First-principles data

Within r²SCAN-D4/SMD//B3LYP-D4, water attack on cluster-modeled Nb2O5 (NbO(OH)2-ONbO(OH)2) with Nb-O bond rupture in aqueous solution (neat H₂O, hydrolytic route, 3 added explicit H₂O) (remark: this method missed its lab check; includes the metal's uptake of water; the metal may hold too few waters; forms with a further bridge, which can be much lower, were left out) is found to have a Gibbs free energy of the reactant complex relative to the separated reactants at 25 °C of -37.4 kJ/mol, a Gibbs energy of activation Δ‡G from separated reactants (niobium–oxygen bond cleavage, T = 25 °C) of 0.0 kJ/mol and a Gibbs free energy of the product complex relative to the separated reactants at 25 °C of -11.3 kJ/mol.

The C_O-La_Hf complex in monoclinic HfO2 (No. 14) (charge -2, spin 1/2, on the O site with 4 Hf at a mean 2.20 Å, about C1 symmetry, nucleus: O with 4 Hf at 2.09 to 2.34 Å, 2.65 Å from the atom with the most spin) was studied in HSE06 (remark: the sign means little, as η is near 1), where its e²qQ/h for ¹⁷O equals -0.85 MHz and its asymmetry parameter of the electric-field-gradient (EFG) tensor equals 0.96.